Computed values

1. amorphous In-Ga oxide (In:Ga = 1:1), O atom (bonded to 3 Ga; 3.91 Å from the defect) at an O vacancy holding one H (charge +1; as H on metal; the missing O was bonded to 2 In and 2 Ga; nearest metals Ga at 2.1 Å, In at 2.2 Å, Ga at 2.4 Å, In at 2.9 Å and In at 3.4 Å): DFT-r2SCAN (remark: such values missed their lab check; a learned potential made the glass; the structure isn't a minimum in HSE06) ¹⁷O quadrupolar coupling constant C_Q 4.84 MHz, η<sub>Q</sub> 0.16
2. a-GaZnO (Ga:Zn = 5:1), O atom (bonded to 3 Ga and 1 Zn; 2.40 Å from the defect) at an O vacancy (charge +2; the missing O was bonded to 2 Ga and 1 Zn; nearest metals Ga at 2.0 Å, Ga at 2.1 Å, Zn at 2.5 Å, Ga at 3.6 Å and Zn at 3.7 Å): DFT-r2SCAN (remark: such values missed their lab check; a learned potential made the glass) ¹⁷O quadrupolar coupling constant C_Q -1.67 MHz, η<sub>Q</sub> 0.29
3. amorphous In-Ga-Zn-O (In:Ga:Zn = 1:3:6), O atom (bonded to 1 Ga and 3 Zn; 3.35 Å from the defect) at an O vacancy (charge +2; the missing O was bonded to 1 In and 3 Zn; nearest metals Zn at 2.0 Å, Zn at 2.0 Å, In at 2.4 Å, Zn at 2.5 Å and Zn at 2.9 Å): HSE06 on r2SCAN geometries (remark: such values missed their lab check; a learned potential made the glass) ¹⁷O quadrupolar coupling constant C_Q 1.33 MHz
4. a-InGaO (In:Ga = 2:1), O atom (bonded to 3 In; 1.86 Å from the defect) at interstitial H (charge +1; as a hydroxyl; nearest metals Ga at 2.5 Å, In at 2.7 Å, In at 2.8 Å, Ga at 3.1 Å and In at 3.1 Å): DFT-r2SCAN (remark: such values missed their lab check; a learned potential made the glass; includes a lasting rearrangement of the glass) ¹⁷O quadrupolar coupling constant C_Q 2.86 MHz, η<sub>Q</sub> 0.18
5. a-InZnO (In:Zn = 2:1), O atom (bonded to 4 In at 2.11 to 2.28 Å) (the higher in coupling of 2 such), no defects, quench #4: r2SCAN with semicore states (remark: such values missed their lab check; a learned potential made the glass) ¹⁷O quadrupolar coupling constant C_Q 1.94 MHz
6. amorphous In-Ga-Zn-O (In:Ga:Zn = 3:1:2), O atom (bonded to 2 In and 2 Zn; 3.87 Å from the defect) at interstitial H (charge +1; as a hydroxyl; nearest metals In at 2.4 Å, In at 2.4 Å, Ga at 2.4 Å, Zn at 2.6 Å and Zn at 3.2 Å): DFT-r2SCAN (remark: such values missed their lab check; a learned potential made the glass; the sign means little, as η is near 1) ¹⁷O quadrupolar coupling constant C_Q 2.10 MHz, η<sub>Q</sub> 0.90
7. a-InGaO (In:Ga = 1:2), O atom (bonded to 3 Ga at 1.88 to 1.95 Å), no defects, quench #3: r2SCAN with semicore states (remark: such values missed their lab check; a learned potential made the glass) ¹⁷O quadrupolar coupling constant C_Q 6.26 MHz
8. a-GaZnO (Ga:Zn = 2:1), O atom (bonded to 2 Ga and 1 Zn; to 3 Ga without the defect; 2.49 Å from the defect) at interstitial H (charge -1; as a hydroxyl; nearest metals Zn at 2.3 Å, Ga at 2.4 Å, Zn at 2.9 Å, Ga at 2.9 Å and Ga at 3.1 Å): LAK on r2SCAN geometries (remark: such values missed their lab check; a learned potential made the glass; metals trap two of the electrons; includes a lasting rearrangement of the glass; the sign means little, as η is near 1) ¹⁷O quadrupolar coupling constant C_Q -4.04 MHz
9. amorphous In-Ga-Zn-O (In:Ga:Zn = 1:2:1), O atom (bonded to 2 Ga and 1 Zn; 2.99 Å from the defect) at an O vacancy holding one H (charge +1; as H on metal; the missing O was bonded to 1 In and 2 Ga; nearest metals Ga at 1.8 Å, Ga at 2.2 Å, In at 3.3 Å, In at 3.4 Å and Ga at 3.5 Å): LAK on r2SCAN geometries (remark: such values missed their lab check; a learned potential made the glass) ¹⁷O quadrupolar coupling constant C_Q 3.68 MHz
10. a-InZnO (In:Zn = 5:1), O atom (bonded to 3 In at 2.03 to 2.16 Å), no defects, quench #5: r2SCAN with semicore states (remark: such values missed their lab check; a learned potential made the glass) ¹⁷O quadrupolar coupling constant C_Q 4.41 MHz
11. a-InGaO (In:Ga = 1:5), O atom (bonded to 2 In and 1 Ga at 1.82 to 2.19 Å), no defects, quench #5: r2SCAN with semicore states (remark: such values missed their lab check; a learned potential made the glass) ¹⁷O quadrupolar coupling constant C_Q 4.91 MHz
12. a-InZnO (In:Zn = 1:1), O atom (bonded to 3 In and 1 Zn; 3.73 Å from the defect) at interstitial H (charge -1; as a hydroxyl; nearest metals In at 2.5 Å, In at 2.7 Å, In at 2.8 Å, In at 2.8 Å and In at 3.1 Å): HSE06 on r2SCAN geometries (remark: such values missed their lab check; a learned potential made the glass; it may ionize in a larger cell; metals trap two of the electrons, and in HSE06 such forms are almost never as stable as charge +1) ¹⁷O quadrupolar coupling constant C_Q 2.54 MHz
13. amorphous In-Ga-Zn-O (In:Ga:Zn = 1:4:1), O atom (bonded to 1 Ga and 2 Zn at 1.82 to 2.03 Å), no defects, quench #5: LAK on r2SCAN geometries (remark: such values missed their lab check; a learned potential made the glass) ¹⁷O quadrupolar coupling constant C_Q 4.36 MHz
14. amorphous In-Ga-Zn-O (In:Ga:Zn = 4:1:1), O atom (bonded to 3 In and 1 Ga at 1.92 to 2.34 Å), no defects, quench #6: LAK on r2SCAN geometries (remark: such values missed their lab check; a learned potential made the glass; the sign means little, as η is near 1) ¹⁷O quadrupolar coupling constant C_Q -1.72 MHz
15. a-Ga<sub>2</sub>O<sub>3</sub>, O atom (bonded to 3 Ga; 3.33 Å from the defect) at an O vacancy holding one H (charge +1; as H on metal; the missing O was bonded to 3 Ga; nearest metals Ga at 1.9 Å, Ga at 2.0 Å, Ga at 2.4 Å, Ga at 2.8 Å and Ga at 3.6 Å): HSE06 on r2SCAN geometries (remark: such values missed their lab check; a learned potential made the glass) ¹⁷O quadrupolar coupling constant C_Q 6.43 MHz
16. amorphous In-Ga-Zn-O (In:Ga:Zn = 3:2:1), O atom (bonded to 1 In and 2 Ga; 2.98 Å from the defect) at an O vacancy (charge +2; the missing O was bonded to 1 In, 1 Ga and 1 Zn; nearest metals Ga at 2.1 Å, Zn at 2.1 Å, In at 2.2 Å, Ga at 3.1 Å and Ga at 3.3 Å): HSE06 on r2SCAN geometries (remark: such values missed their lab check; a learned potential made the glass) ¹⁷O quadrupolar coupling constant C_Q 4.63 MHz
17. amorphous In-Ga-Zn-O (In:Ga:Zn = 1:1:4), O atom (bonded to 1 In, 1 Ga and 2 Zn; 2.89 Å from the defect) at an O vacancy (charge 0; the missing O was bonded to 1 In, 1 Ga and 2 Zn; nearest metals Ga at 1.6 Å, Zn at 1.7 Å, In at 2.1 Å, Zn at 2.6 Å and Ga at 3.3 Å): DFT-r2SCAN (remark: such values missed their lab check; a learned potential made the glass) ¹⁷O quadrupolar coupling constant C_Q -1.95 MHz, η<sub>Q</sub> 0.63
18. a-InZnO (In:Zn = 1:5), O atom (bonded to 2 In and 2 Zn at 2.03 to 2.31 Å), no defects, quench #6: r2SCAN with semicore states (remark: such values missed their lab check; a learned potential made the glass) ¹⁷O quadrupolar coupling constant C_Q -2.55 MHz
19. amorphous In-Ga-Zn-O (In:Ga:Zn = 2:1:2), O atom (of a hydroxyl; neighbours In at 2.06 Å (which has 6 O), In at 2.12 Å (6 O); H at 0.999 Å; 1.0 Å from the defect) at interstitial H (charge -1; as a hydroxyl; nearest metals Zn at 2.6 Å, In at 2.6 Å, In at 2.9 Å, In at 2.9 Å and In at 3.0 Å): LAK on r2SCAN geometries (remark: such values missed their lab check; a learned potential made the glass; it may ionize in a larger cell; metals trap two of the electrons, and in HSE06 such forms are almost never as stable as charge +1; the sign means little, as η is near 1) ¹⁷O quadrupolar coupling constant C_Q 5.09 MHz, η<sub>Q</sub> 0.98
20. amorphous In-Ga-Zn oxide (In:Ga:Zn = 1:3:2), O atom (neighbours Ga at 1.82 Å (which has 4 O), Zn at 1.91 Å (4 O), Zn at 1.94 Å (4 O); 2.64 Å from the defect) at interstitial H (charge -1; as H on metal; nearest metals Zn at 1.6 Å, Ga at 1.9 Å, Ga at 2.7 Å, Zn at 2.7 Å and Zn at 3.6 Å): HSE06 on r2SCAN geometries (remark: such values missed their lab check; a learned potential made the glass; usually not the lowest form at this charge) ¹⁷O quadrupolar coupling constant C_Q 5.23 MHz, η<sub>Q</sub> 0.81
21. amorphous In-Zn oxide (In:Zn = 1:3), O atom (neighbours Zn at 1.94 Å (which has 4 O), Zn at 2.00 Å (3 O), Zn at 2.00 Å (4 O), Zn at 2.13 Å (4 O); 2.59 Å from the defect) at an O vacancy (charge 0; the missing O was bonded to 4 Zn; nearest metals Zn at 1.6 Å, Zn at 1.8 Å, Zn at 1.9 Å, Zn at 2.1 Å and Zn at 3.5 Å): HSE06 on r2SCAN geometries (remark: such values missed their lab check; a learned potential made the glass) ¹⁷O quadrupolar coupling constant C_Q -2.08 MHz, η<sub>Q</sub> 0.30
22. a-GaZnO (Ga:Zn = 1:2), O atom (bonded to 1 Ga and 2 Zn; 2.92 Å from the defect) at interstitial H (charge -1; as H on metal; nearest metals Zn at 1.7 Å, Ga at 1.8 Å, Ga at 2.7 Å, Zn at 2.8 Å and Zn at 3.0 Å): LAK on r2SCAN geometries (remark: such values missed their lab check; a learned potential made the glass; usually not the lowest form at this charge; includes a lasting rearrangement of the glass) ¹⁷O quadrupolar coupling constant C_Q 3.79 MHz
23. amorphous In-Ga-Zn oxide (In:Ga:Zn = 2:1:3), O atom (bonded to 1 In and 2 Ga at 1.88 to 2.17 Å), defect-free, quenched sample 6: LAK on r2SCAN geometries (remark: such values missed their lab check; a learned potential made the glass) ¹⁷O quadrupolar coupling constant C_Q 4.53 MHz
24. a-InGaO (In:Ga = 3:1), O atom (bonded to 3 In and 1 Ga; 3.62 Å from the defect) at interstitial H (charge -1; as a hydroxyl; nearest metals In at 2.5 Å, In at 2.5 Å, In at 2.6 Å, In at 2.8 Å and In at 3.2 Å): LAK on r2SCAN geometries (remark: such values missed their lab check; a learned potential made the glass; metals trap two of the electrons, and in HSE06 such forms are almost never as stable as charge +1; includes a lasting rearrangement of the glass; the sign means little, as η is near 1) ¹⁷O quadrupolar coupling constant C_Q -2.23 MHz
25. amorphous In-Zn oxide (In:Zn = 1:2), O atom (bonded to 1 In and 4 Zn; 1.98 Å from the defect) at interstitial H (charge +1; as a hydroxyl; nearest metals Zn at 2.4 Å, Zn at 2.5 Å, Zn at 2.5 Å, In at 2.6 Å and Zn at 2.6 Å): DFT-r2SCAN (remark: such values missed their lab check; a learned potential made the glass; the sign means little, as η is near 1) ¹⁷O quadrupolar coupling constant C_Q 1.28 MHz, η<sub>Q</sub> 0.99
26. amorphous In-Ga-Zn oxide (In:Ga:Zn = 1:1:2), O atom (bonded to 1 In, 1 Ga and 2 Zn; 3.87 Å from the defect) at an O vacancy (charge +2; the missing O was bonded to 4 In; nearest metals In at 2.3 Å, In at 2.4 Å, In at 2.4 Å, Zn at 2.8 Å and In at 3.3 Å): DFT-r2SCAN (remark: such values missed their lab check; a learned potential made the glass; includes a lasting rearrangement of the glass) ¹⁷O quadrupolar coupling constant C_Q 3.03 MHz, η<sub>Q</sub> 0.49
27. amorphous In-Ga-Zn-O (In:Ga:Zn = 2:3:1), O atom (bonded to 3 In and 1 Zn; 2.78 Å from the defect) at interstitial H (charge -1; as H on metal; nearest metals Ga at 1.7 Å, In at 1.9 Å, Ga at 2.8 Å, Ga at 3.0 Å and Ga at 3.0 Å): HSE06 on r2SCAN geometries (remark: such values missed their lab check; a learned potential made the glass; usually not the lowest form at this charge) ¹⁷O quadrupolar coupling constant C_Q 3.05 MHz
28. amorphous In-Ga-Zn-O (In:Ga:Zn = 5:1:6), O atom (bonded to 2 In and 1 Zn; 2.95 Å from the defect) at interstitial H (charge +1; as a hydroxyl; nearest metals Zn at 2.5 Å, Zn at 2.5 Å, Zn at 2.5 Å, Zn at 2.6 Å and Zn at 2.8 Å): HSE06 on r2SCAN geometries (remark: such values missed their lab check; a learned potential made the glass; includes a lasting rearrangement of the glass; the sign means little, as η is near 1) ¹⁷O quadrupolar coupling constant C_Q -4.88 MHz
29. amorphous In-Ga-Zn-O (In:Ga:Zn = 3:1:1), O atom (bonded to 2 In and 1 Ga at 1.87 to 2.16 Å) (the higher in coupling of 2 such), no defects, quench #6: LAK on r2SCAN geometries (remark: such values missed their lab check; a learned potential made the glass) ¹⁷O quadrupolar coupling constant C_Q 4.78 MHz
30. a-InGaZnO<sub>4</sub>, O atom (bonded to 1 In, 1 Ga and 1 Zn; 3.34 Å from the defect) at an O vacancy holding one H (charge -1; as H on metal; the missing O was bonded to 1 In, 1 Ga and 1 Zn; nearest metals Ga at 1.7 Å, Zn at 1.7 Å, In at 2.4 Å, Ga at 2.6 Å and In at 2.9 Å): HSE06 on r2SCAN geometries (remark: such values missed their lab check; a learned potential made the glass; it may ionize in a larger cell; metals trap two of the electrons, and in HSE06 such forms are almost never as stable as charge +1; the sign means little, as η is near 1) ¹⁷O quadrupolar coupling constant C_Q 3.01 MHz
31. amorphous In-Ga-Zn-O (In:Ga:Zn = 2:1:1), O atom (bonded to 1 In, 1 Ga and 1 Zn; 3.71 Å from the defect) at an O vacancy holding two H (charge +2; as one H on metal and a hydroxyl; the missing O was bonded to 1 In, 2 Ga and 1 Zn; nearest metals Ga at 1.7 Å, Zn at 2.0 Å, In at 2.2 Å, Ga at 2.9 Å and In at 3.8 Å): DFT-r2SCAN (remark: such values missed their lab check; a learned potential made the glass) ¹⁷O quadrupolar coupling constant C_Q 4.98 MHz, η<sub>Q</sub> 0.83
32. a-GaZnO (Ga:Zn = 1:5), O atom (bonded to 1 Ga and 3 Zn; 2.72 Å from the defect) at an O vacancy (charge 0; the missing O was bonded to 2 Ga and 1 Zn; nearest metals Ga at 1.6 Å, Ga at 1.8 Å, Zn at 2.5 Å, Zn at 3.0 Å and Zn at 3.4 Å): LAK on r2SCAN geometries (remark: such values missed their lab check; a learned potential made the glass) ¹⁷O quadrupolar coupling constant C_Q -0.61 MHz